{"formula": "amorphous ternary oxide containing indium and zinc in a mole ratio of 1 to 5", "case": "interstitial H (charge -1)", "xc": "DFT (r2SCAN)", "remark": "not checked against measurements; a learned potential made the glass; with the core hole its sign may differ; some sites aren't minima in HSE06; some sites include a lasting rearrangement of the glass; most sites probably have a lower form", "1σ spread of the initial-state O 1s core-level shift over 24 defect sites, each averaged over all O within 4 Å of the defect, referenced to the same atoms without the defect [eV]": 0.11}
{"formula": "clean Ir(111) surface", "case": "band of the antisymmetric Mo-O stretch of O bonded to Ir and Mo (one mode per cell) at the reacting site after the step MoO2Cl2 → MoO2Cl* + Cl*, simulation cell of 1.0 nm²", "xc": "rev-vdW-DF2", "remark": "such values missed their lab check in r2SCAN+rVV10; the product may have lower forms", "harmonic frequency ω [cm⁻¹]": 762}
{"formula": "α-quartz SiO2", "case": "Zr(Si)-O(i), total magnetization (μB): 0 for q = 0, 1 for q = -1", "xc": "hybrid DFT (HSE06)", "remark": "a lower electronic state was found; from an extrapolated curve; such values missed their lab check", "reorganization energy in charge state -1, from the optimized geometry of charge state 0 [eV]": 5.05, "Huang–Rhys factor in charge state -1, starting from the geometry of charge state 0": 100}
{"formula": "OH-terminated amorphous Ta2O5 (4.7 OH nm⁻²)", "case": "C atom (in C7H12HfNO; bonded to 3 H and N; one of 2 alike) of the adsorbed product of the step O-Hf(C5H5)(NMe2)2* + H2O → O-Hf(C5H5)(NMe2)(OH)* + HNMe2 (earlier: HfCp(NMe2)3 binds at O-H and loses NMe2 as HNMe2), adsorbate coverage of 0.79 per nm²", "xc": "PBEsol ΔSCF on r2SCAN+rVV10 geometries", "remark": "its lab check passed, but had no case like this; one small patch, and a learned potential made the glass; the surface is metastable, as it has a lower form; the product may have lower forms", "C 1s binding energy (referenced to the vacuum level of the adsorbate-free surface, calibrated to one measured line) [eV]": 290.16}
{"formula": "Co", "sg": "Fm-3m", "case": "ledge along [011] on the (100)-oriented surface, no reconstruction, monolayer-high, from the (7 -1 1) vicinal surface with 8.6 Å wide terraces", "xc": "DFT (PBEsol)", "relaxation-induced lowering of the step energy E_step per repeat unit along the edge [meV]": 36, "broken-bond count per step-edge repeat length (terrace contribution subtracted, neighbour cut-off 2.94 Å)": 1, "unit cell length along the step edge [Å]": 2.45, "step height [Å]": 1.73}
{"formula": "CHC(a) → CH(a) + C(a), NiAl(100), Al termination", "xc": "harmonic transition-state theory on rev-vdW-DF2", "remark": "this method missed its lab check on barriers", "log10 k_f(200 °C) in s⁻¹": -2.8, "log10 k_f(300 °C) in s⁻¹": -0.1, "log10 k_f(400 °C) in s⁻¹": 1.9, "lg(k_rev/s⁻¹) at 300 °C, site-normalised, unit coverages": -6.9}
{"formula": "interstitial O near SiO2 on polar GaN faces", "case": "0.8 Å into the amorphous SiO2 from interface 1, the Ga face, (0001), of GaN against SiO2, bonded to 2 Ga + 1 Si at charge +1, bonded to 1 Ga + 1 Si at charge -2", "xc": "DFT (r2SCAN)", "remark": "one site in one model; shallow levels aren't counted; the defect moves or rebonds away from this site", "equilibrium trap charge state with the Fermi level at E_v of GaN [e]": 0.00, "stable charge q at the GaN conduction-band edge Fermi level position [e]": -2}
{"formula": "zinc-blende GaP", "sg": "F-43m", "case": "Si on P's site, charge 0, spin 1/2, about Cs symmetry, nucleus: Ga with 3 P at 2.35 to 2.39 Å and 1 Si at 2.37 Å, 2.37 Å from the atom with the most spin, mean of 2 alike", "xc": "hybrid DFT (HSE06)", "remark": "probably depends on the cell's size; sensitive to the k-mesh; the isotropic part lacks core polarization", "⁶⁹Ga isotropic hyperfine coupling [MHz]": -20.0, "axial hyperfine coupling constant b of ⁶⁹Ga (with A∥ = a + 2b) [MHz]": 6.88}
{"formula": "c-In2O3", "case": "point defect Na(In), In site with O coordination number 6 and average bond distance 2.18 Å, supercell moment 1 μB for charge -1, 0 μB for charge -2", "xc": "HISS", "remark": "one charge is never the lowest (negative U)", "configuration-coordinate difference ΔQ between the q = -1 and q = -2 equilibrium geometries [amu^½ Å]": 3.36, "max. atomic displacement, -1/-2 [Å]": 0.19}
{"formula": "Cl loss from Al(CH3)2Cl* to give Al(CH3)2* and Cl* on the Al-terminated (100) facet of RuAl already carrying 13.0 F adatoms per nm²", "case": "A = 1.07 nm²", "xc": "harmonic transition-state theory on rev-vdW-DF2", "remark": "this method missed its lab check on clean surfaces' barriers; the layer rearranges into a higher form than its reference, and a lower one may exist; any barrier to entering the layer is left out; may be too fast, as any rise to the separated fragments isn't counted", "log10(reaction probability per collision from the gas) at 300 °C, site blocking by the layer ignored": 0.0}
{"formula": "rock-salt TaC", "sg": "Fm-3m", "case": "W on Ta's site", "xc": "DFT (PBEsol)", "remark": "not checked against measurements", "V_rel [Å³]": -1.5, "slope of the defect formation energy versus biaxial strain in the (001) plane (tensile positive) [meV/%]": 54, "strain coefficient of the formation energy for uniaxial stress along [100], tension positive [meV/%]": 23}
{"formula": "IrSi", "sg": "Pnma", "case": "point defect Rh(Ir), rich limits from the elemental reference phases or the onset of spontaneous vacancy formation, neglecting secondary compound phases", "xc": "RPBE on r2SCAN geometries", "remark": "not checked against measurements", "Rh impurity formation energy in the Ir-rich limit, referenced to bulk Rh [eV]": -0.30, "Rh impurity formation energy in the Si-rich limit, referenced to bulk Rh [eV]": -1.63}
{"formula": "BAs", "sg": "F-43m", "case": "(111)[1-10] shear loading, all other σ_ij = 0", "xc": "DFT (r2SCAN)", "bond distance r_B–As (bond with the largest elongation, shear strain 17.5%) [Å]": 2.113, "bond distance r_B–As (bond with the largest elongation, shear strain 21%) [Å]": 2.129, "bond distance r_B–As (bond with the largest elongation, shear strain 24.5%) [Å]": 2.148, "bond distance r_B–As (bond with the largest elongation, shear strain 28%) [Å]": 2.169, "bond distance r_B–As (bond with the largest elongation, shear strain 31.5%) [Å]": 2.200, "bond distance r_B–As (bond with the largest elongation, shear strain 35%) [Å]": 2.239}
{"formula": "F loss from TaF5* to give TaF4* and F* on the Al-terminated (110) facet of Al3Ta already carrying 17.2 H adatoms per nm²", "case": "A = 1.4 nm²", "xc": "rev-vdW-DF2", "remark": "the surface itself rearranges; the search may have missed a lower arrangement of the layer; may include a further rebuilding of the surface", "transition-state Ta–F bond length for the bond being broken [Å]": 2.74, "absolute value of the transition-state imaginary frequency, frozen slab [cm⁻¹]": 28, "net Bader charge of the adsorbate at the transition state [e]": -0.42, "ΔE_ZPE‡ for the forward reaction [eV]": 0.00}
{"formula": "a single Hf adatom at a close-packed step of Mo(110)", "xc": "DFT (PBEsol)", "remark": "the same calculation in r2SCAN+rVV10 missed its lab check on metal adatoms", "adsorption energy of the adatom attached to the step from the lower terrace, free-atom reference (negative = bound) [eV]": -7.700}
{"formula": "gas-phase dissociative ionization e⁻ + BMe2(SiMe3) → BMe(SiMe3) + CH3⁺ + 2 e⁻", "xc": "ωB97M-V//ωB97X-D3(BJ)", "remark": "not checked against measurements", "minimum energy thermochemically required for the reaction at 0 K [eV]": 14.03}
{"formula": "PdSi", "sg": "Pnma", "case": "(100) surface, MnP-type structure (b < a < c), 16.7 Å slab relaxed in a 1×1 cell, corrugated cut with 0.03 Å interlocking, Pd-terminated on both sides, Pd atom 0.35 Å below the outermost atom", "xc": "DFT (r2SCAN)", "out-of-plane displacement Δz from the bulk site (positive outward) [Å]": -1.26, "lateral atomic relaxation from the bulk-truncated position [Å]": 1.94, "q_Bader [e]": -0.42, "shortest Pd-Si interatomic distance [Å]": 2.436}
{"formula": "amorphous In-Ga-Zn oxide (In:Ga:Zn = 3:2:1)", "case": "In atom (neighbours O at 2.08, 2.14, 2.22 and 2.33 Å; H at 1.76 Å; nearest metal Ga at 2.88 Å; 1.76 Å from the defect) at interstitial H (charge -1; as H on metal; nearest metals In at 1.8 Å, In at 2.2 Å, Ga at 3.0 Å, Zn at 3.6 Å and In at 3.7 Å)", "xc": "DFT (r2SCAN)", "remark": "not checked against measurements; a learned potential made the glass; usually not the lowest form at this charge; includes a lasting rearrangement of the glass; without the cell's charged background, about 0.2 eV higher per unit of positive charge; with the core hole its sign may differ", "In 1s binding energy shift without final-state effects, relative to the In average in the defect-free film [eV]": 0.49, "initial-state In 1s core-level binding energy shift relative to the same atom in the defect-free structure [eV]": 0.24}
{"formula": "gas-phase dissociative ionization e⁻ + ZrF2(NMe2) → ZrF2 + NMe2⁺ (rearranged) + 2 e⁻", "xc": "r2SCAN-D4//ωB97X-D3(BJ)", "remark": "not checked against measurements; a ground state's spin is unsure", "minimum energy thermochemically required for the reaction at 0 K [eV]": 9.97}
{"formula": "Mg at the [1-10] Σ19 (331) symmetric tilt GB in fcc Cu", "case": "Cu-site substitution, solute areal density 0.9 nm⁻²", "xc": "DFT (r2SCAN)", "nearest-neighbor Mg-Cu distance (shortest) [Å]": 2.58, "QTAIM (Bader) atomic charge of the Mg solute [e]": 1.59, "additional expansion perpendicular to the boundary plane vs. the clean boundary [Å]": 0.03}
{"formula": "CuBr(110) facet", "case": "reaction Cu* + Br* + 2 PMe3(g) → Cu vacancy + CuBr(PMe3)2(g) at a top Cu atom (originally bonded to 3 Br), cell area 1.78 nm²", "xc": "ωB97M-V//r2SCAN+rVV10", "remark": "not checked against measurements; the whole slab distorted, so it may not be the real surface", "ΔE_rxn per atom removed (overall reaction) [eV]": -0.14}
{"formula": "amorphous ternary oxide containing gallium and zinc in a mole ratio of 1 to 5", "case": "O atom (neighbours Zn at 1.94 Å (which has 4 O), Zn at 1.96 Å (3 O), Zn at 1.99 Å (4 O), Zn at 1.99 Å (4 O); 2.91 Å from the defect) at an O vacancy holding one H (charge 0; as H on metal; the missing O was bonded to 4 Zn; nearest metals Zn at 2.0 Å, Zn at 2.0 Å, Zn at 2.1 Å, Zn at 2.3 Å and Zn at 3.5 Å)", "xc": "DFT (r2SCAN)", "remark": "not checked against measurements; a learned potential made the glass; it may ionize in a larger cell; this form is never the stable one in HSE06", "contact hyperfine parameter for O-17 [MHz]": -54.6, "principal ¹⁷O hyperfine coupling constant of smallest magnitude [MHz]": -48.5, "¹⁷O hyperfine tensor eigenvalue of second-largest magnitude [MHz]": -48.9, "¹⁷O hyperfine tensor eigenvalue of greatest magnitude [MHz]": -66.3}
{"formula": "threefold-coordinated Ga atom with one dangling bond and three N neighbours, near the interface between SiO2 and the polar faces of Al0.25Ga0.75N", "case": "0.6 Å into the Al0.25Ga0.75N from interface 1, the metal face, (0001), of Al0.25Ga0.75N against SiO2, total charge 0, reaction: among the atoms of Ga• + NH3, a step that breaks N-H and forms Ga-H", "xc": "r2SCAN+rVV10", "remark": "one path at one site in one model; not checked against measurements", "initial-state energy relative to the isolated neutral dangling bond and gas-phase NH3 [eV]": -1.48, "FS energy referenced to the separated reactants, neutral dangling bond and gas-phase NH3 [eV]": -0.21}
{"formula": "ferroelectric o-phase (Pca21) HfO2 (001) layer between two grounded W (110) contacts", "case": "8 cation planes thick, bcc W strained to fit the film, abrupt single-domain model, polarization counted from cubic fluorite, with 1/2 H added for each outermost cation at its top interface, polarized toward the top interface", "xc": "PBEsol with a finer k-mesh on r2SCAN+rVV10 geometries", "remark": "the same calculation in HSE06 missed its lab check", "electron SBH at the interface on the tail side of the polarization vector [eV]": 1.57, "electron Schottky barrier height with polarization pointing toward the interface [eV]": 1.88, "Φ_p (P pointing away from the interface) [eV]": 2.82, "hole injection barrier at the electrode to which the polarization points [eV]": 2.51}
{"formula": "(001) face of bare monoclinic ZrO2", "case": "ordered monolayer of the phosphonic acid C10H6F17O3P (R-PO(OH)2 → RPO3H* + H*, R = 1H,1H,2H,2H-perfluorodecyl, H* on a surface anion), grafting density 2.48 molecules/nm², 2 per simulation cell", "xc": "rev-vdW-DF2", "remark": "this kind of calculation missed its lab check; protons moved, so the layer isn't quite the equation's product; includes a rearrangement of the surface", "SAM thickness (uncoated surface's top atom to molecules' top atom, H atoms excluded) [Å]": 11.0}
{"formula": "NbAs", "sg": "I4_1md", "case": "free-standing (112) nanofilm (thickness 1.13 nm), 10-atomic-layer slab, asymmetric termination, ordered N adsorption on the Nb-terminated top side at a coverage of 3.2 × 10¹⁴ atoms/cm²", "xc": "RPBE on rescaled r2SCAN geometries", "remark": "not checked against measurements", "adsorption energy per N atom relative to ½ N2 (negative = bound, no ZPE) [eV]": -0.95}
{"formula": "amorphous In-Zn oxide (In:Zn = 2:1)", "case": "In atom (bonded to 6 O; 2.88 Å from the defect) at interstitial H (charge +1; as a hydroxyl; nearest metals Zn at 2.4 Å, Zn at 2.6 Å, In at 2.7 Å, In at 2.9 Å and In at 2.9 Å)", "xc": "HSE06 on r2SCAN geometries", "remark": "such values missed their lab check, which had only other elements; a learned potential made the glass", "¹¹⁵In quadrupolar coupling constant C_Q [MHz]": -243}
{"formula": "amorphous-phase GeSe", "case": "reaction Ge-Ge + NH3 → Ge-NH2 + H-Ge of one molecule with one Ge-Ge bond, at a representative 2.6 Å bond whose attacked Ge binds 3 Se and 1 Ge and whose leaving Ge binds 2 Se and 1 Ge at 94° and 103° to the bond", "xc": "r2SCAN on r2SCAN+rVV10 geometries", "remark": "not checked against measurements; a learned potential made the glass; other bonds change too", "pre-reactive complex energy relative to the separated reactants (free molecule and empty glass) [eV]": 0.62}
{"formula": "bilayer of α-In2Se3-type Al2Te3 (fourfold side down) on α-In2Se3-type Al2Te3 (fourfold side up) in AcBbA BaAcB stacking", "case": "bottom-up stacking notation, uppercase anions", "xc": "rev-vdW-DF2", "remark": "not checked against measurements; sensitive to the choice of valence shells", "van der Waals gap (distance between facing atomic planes) [Å]": 3.523}
{"formula": "cleavage of the Si–Si bond in the Si cluster model SiH(SiH3)2-SiH3 by aqueous F⁻", "case": "associative pathway, 2 additional explicit waters, etchant concentration 1 mol/L", "xc": "ωB97M-V/SMD//B3LYP-D4", "remark": "this method missed its lab check", "Gibbs free energy barrier at 25 °C (largest rise from the reactants or any preceding minimum) [kJ mol⁻¹]": 94.4, "log₁₀(k_TST/s⁻¹) per bond (25 °C, [etchant] = 1 M)": -3.7, "log_10 of the second-order transition-state theory rate constant per bond in M⁻¹ s⁻¹ (25 °C, dilute limit)": -3.7}
{"formula": "near-interface H_i at the In0.5Ga0.5As(110)/Al2O3 interface", "case": "8.0 Å into the In0.5Ga0.5As from interface 2, the lower (110) face of In0.5Ga0.5As against Al2O3, bonded to 1 As at charge +1, bonded to 1 Ga at charge -1", "xc": "hybrid DFT (HSE06)", "remark": "one site in one model", "net spin magnetic moment in charge state -1 [μ_B]": 0.00, "length of the shortest bond formed by the H atom, with Ga, charge state -1 [Å]": 1.655, "intrinsic atomic orbital charge, H atom, q = -1 [e]": -0.19}
{"formula": "gaseous MoCp(allyl)", "case": "name: (allyl)(cyclopentadienyl)molybdenum", "xc": "binary-encounter-Bethe (BEB) theory on G0W0 levels//ωB97X-D3(BJ)", "remark": "not checked against measurements; a ground state's spin is unsure", "electron-impact total ionization cross section (TICS) at 8 eV [Å²]": 0.617, "electron-impact total ionization cross section (TICS) at 10 eV [Å²]": 2.10, "electron-impact total ionization cross section (TICS) at 12 eV [Å²]": 4.14, "electron-impact total ionization cross section (TICS) at 15 eV [Å²]": 7.61, "electron-impact total ionization cross section (TICS) at 20 eV [Å²]": 13.5, "electron-impact total ionization cross section (TICS) at 30 eV [Å²]": 21.6}